First-principles data

formula; symmetry; system; method; remark; result
rutile GeO2:Cl (P42/mnm) with Cl_O on 1.04% of O sites, 7.5×10²⁰ cm⁻³; -; without spin-orbit coupling, periodic arrangement of neutral dopant atoms, undoped bulk r2SCAN cell dimensions; LAK on r2SCAN geometries; not checked against measurements; "band velocity relative to the undoped band's (corrected for the array's band folding, at the Fermi surface) 0.98; spectral weight kept by the unfolded band (at the Fermi surface) 97 %; share of the band on Cl (at the Fermi surface) 1.0 %; share of the band on the replaced atom before doping (at the Fermi surface) 0.4 %"
Zn_5 on W(110)-(2×1)-O (0.5 ML, threefold hollow sites); -; before reaction with the surface; RPBE; "the same calculation in r2SCAN+rVV10 missed its lab check; a larger cell may hold a lower, longer shape; the flat form isn't level"; energy of the heaped or upright form less the flat-lying form 0.17 eV
amorphous In-Ga-Zn oxide (In:Ga:Zn = 2:3:1); -; "O atom (bonded to 2 Ga and 1 Zn; to 2 Ga and 2 Zn without the defect; 2.36 Å from the defect) at an O vacancy (charge 0; the missing O was bonded to 1 In and 2 Ga; nearest metals In at 1.3 Å, Ga at 1.8 Å, Ga at 2.4 Å, In at 3.3 Å and Zn at 3.5 Å)"; DFT (r2SCAN); "not checked against measurements; a learned potential made the glass; with the core hole its sign may differ"; "initial-state O 1s binding-energy shift (relative to its element's mean in the defect-free film) -0.07 eV; initial-state O 1s binding-energy shift (relative to the same atom without the defect) 0.19 eV"
HfSiO4; I41/amd; N on O's site next to Ti on Hf's site, charge 0, spin 1/2, about Cs symmetry, nucleus: O with 1 Si at 1.62 Å, 1 Hf at 2.09 Å and 1 Ti at 2.26 Å, 2.75 Å from the atom with the most spin, mean of 2 alike; DD-PBE0 on HSE06 geometries; -; "isotropic ¹⁷O hyperfine coupling a -4.00 MHz; axial ¹⁷O hyperfine coupling b (A∥ = a + 2b) -2.30 MHz; quadrupole coupling eQVzz/h of ¹⁷O 3.19 MHz; net spin on the atom (in its Voronoi cell) 0.011 electrons"
amorphous In2O3; -; O atom (bonded to 4 In at 2.17 to 2.37 Å), defect-free, quenched sample 5; DFT (r2SCAN); "such values missed their lab check; a learned potential made the glass"; "quadrupole coupling C_Q of ¹⁷O -2.82 MHz; field-gradient asymmetry η 0.47"
the gas-phase dissociative ionization e⁻ + GaH2(hmds) → GaH2 + hmds⁺ (rearranged) + 2 e⁻; -; hmds: bis(trimethylsilyl)amido; PBE0-D3(BJ)//ωB97X-D3(BJ); not checked against measurements; thermochemical threshold energy at 0 K 9.59 eV
gas-phase protolysis Pt(CH3)2Cp(OH) + H2O → Pt(CH3)Cp(OH)2 + CH4; -; -; ωB97X-D3(BJ); -; "activation entropy at 298 K and 1 bar (from separated reactants, singlet path) -160.1 J/(mol K); zero-point contribution to the activation enthalpy (from separated reactants, singlet path) -2.9 kJ/mol"
clean Co(0001) surface; -; C atom (bonded to 2 H, N and C) of intact adsorbed BuNH2, at a coverage of 1.19/nm²; PBEsol ΔSCF on r2SCAN+rVV10 geometries; "its lab check passed, but had no case like this; the hole is probably overscreened in this small cell"; core-level C 1s binding energy (from the Fermi level, calibrated to one measured line) 285.89 eV
the aqueous cleavage of the Sn-O bond of Sn(OH)3-OSn(OH)3 (a cluster model of SnO2) by F⁻; -; no further explicit waters, etchant at 1 mol/L, an alternative to the lowest path found, a path on which the metal first binds the new group; ωB97M-V/C-PCM//B3LYP-D4; "this method missed its lab check; the metal has fewer neighbors than in many solids, so may react far more easily than its film; the metal may hold too few waters; with so few waters the barrier may be far off; ωB97M-V's barriers on metals are below measured ones; forms with a further bridge, which can be much lower, were left out"; Gibbs energy barrier at 25 °C (largest rise from the reactants or any minimum reached first) 120.2 kJ/mol
amorphous 1:3:6 indium-gallium-zinc oxide; -; "Ga atom (neighbours O at 1.80, 1.86 and 1.87 Å; nearest metal Zn at 2.62 Å; 2.28 Å from the defect) with the most spin in its sphere at an O vacancy holding one H (charge 0; as H on metal; the missing O was bonded to 2 Ga and 2 Zn; nearest metals Zn at 2.0 Å, Zn at 2.1 Å, Ga at 2.1 Å, Ga at 2.3 Å and Zn at 3.1 Å)"; LAK on r2SCAN geometries; "not checked against measurements; a learned potential made the glass; the isotropic part lacks core polarization; this form is never the stable one in HSE06"; "isotropic ⁶⁹Ga hyperfine coupling 1373 MHz; principal ⁶⁹Ga hyperfine value (smallest in size) 1298 MHz; principal ⁶⁹Ga hyperfine value (middle in size) 1303 MHz; principal ⁶⁹Ga hyperfine value (largest in size) 1519 MHz"
monoclinic HfO2; P21/c; Ba on Hf's site next to interstitial H, net spin 0 μB at charge +1 and 1 μB at charge 0; DD-r2SCAN + one-dimensional multiphonon theory with HSE06 coupling; "one charge is never the lowest (negative U); the host also self-traps holes; from an extrapolated curve; such values missed their lab check badly, and real capture can be far faster"; direct multiphonon capture cross-section at 300 K (hole capture at charge 0) 4.4e-17 cm²
bare Pt(111); -; ordered monolayer of the alcohol C4H10O (R-OH → RO* + ½ H2, R = butyl); BEEF-vdW on rev-vdW-DF2 geometries; "not checked against measurements; a small difference, which magnifies errors"; "reaction energy per added molecule (on going from 3.75 to 4.28 per nm², negative if favourable) 1.2 eV; reaction energy per added molecule (on going from 4.28 to 5.00 per nm², negative if favourable) 0.0 eV"